| Formula | Symmetry | Case | Functional | Remark | Result |
|---|---|---|---|---|---|
| francium rubidium bromide Fr4RbBr5 | Immm, No. 71 | (100) facet, slab thickness = 10.2 Å | HSEsol | doubtful: it includes the strain energy of another functional's geometry | specific surface energy 0.2 J m⁻² |
| LiAg2PSe4 | I-42m | - | r²SCAN+D4 | - | optical transition energy (median) 4.693 eV; formation energy referenced to the I-42m phases of Li3PSe4 and Ag3PSe4 7.425 meV/atom |